Computed values

With DFT (r2SCAN), we obtain for a (100) slab of Al$_{16}$Pd$_7$Zr$_6$ (Fm$\bar{3}$m, #225) a surface energy of 1.92 J/m².

With DFT (r2SCAN), we obtain for a (110) slab of CaGeN$_2$ (I$\bar{4}$2d, #122) a surface energy of 1.47 J/m².

Calculations on the (10-11) surface of V5Si3N (P63/mcm) with DFT (r2SCAN) yield a surface energy of 2.39 J/m².

Calculations on a (001) slab of RuLa$_2$ (Pnma, #62) with DFT (r2SCAN) yield a surface energy of 0.74 J/m².